L12 NbRu3 [Pm-3m, #221], (311)-oriented surface, film thickness 5.8 Å by PET-MAD-S 1.6 (machine-learned potential) => γ_surf 2.98 J m⁻²
orthorhombic Hf2Nb2CN2 [Imm2, #44], (100)-oriented surface, film thickness 11.0 Å by PET-OMat-S (machine-learned potential) => γ_surf 1.71 J m⁻²
Pt5Ni4 [I4/mmm], (110) surface, 17.0 Å film by MEAM (force field) => γ_surf 2.09 J m⁻²
rhombohedral Pd2AgCuIn intermetallic [R3m, #160], (11-20)-oriented surface, film thickness 7.2 Å by r2SCAN => γ_surf 0.96 J m⁻²
rhombohedral magnesium indium nitride (Mg2InN) [R-3m, #166], (11-20)-oriented surface, film thickness 8.0 Å by r2SCAN => γ_surf 1.16 J m⁻²
monoclinic Cu2CdGeS3Se [Cm, #8], (010)-oriented surface, film thickness 7.8 Å by r2SCAN => γ_surf 0.58 J m⁻²
Sc6Sb5Te [C2/m], (010) surface, 18.5 Å film by HSE06 (remark: doubtful: it includes the strain energy of another functional's geometry) => γ_surf 1.19 J m⁻²
hexagonal Pd3Cu intermetallic [P63/mmc, #194], (10-10)-oriented surface, film thickness 9.3 Å by PBEsol => γ_surf 1.69 J m⁻²
tetragonal CrPt5 intermetallic [P4/mmm, #123], (110)-oriented surface, film thickness 5.7 Å by r2SCAN (remark: doubtful) => γ_surf 2.05 J m⁻²
tetragonal Sc3Ru2Pt intermetallic [P4/mmm, #123], (110)-oriented surface, film thickness 9.1 Å by HSEsol (remark: doubtful: it includes the strain energy of another functional's geometry) => γ_surf 2.17 J m⁻²
orthorhombic barium antimonide (Ba5Sb4) [Cmce, #64], (001)-oriented surface, film thickness 9.0 Å by LDA (remark: doubtful: it includes the strain energy of another functional's geometry) => γ_surf 0.55 J m⁻²
Sr2AgAl [P21/m], (010) surface, 11.6 Å film by r2SCAN+SOC => γ_surf 0.65 J m⁻²